Calculated properties

According to PBE0-D3(BJ), gaseous ReF4 has a quartet-to-broken-symmetry-doublet energy difference of 34.2 kJ mol⁻¹.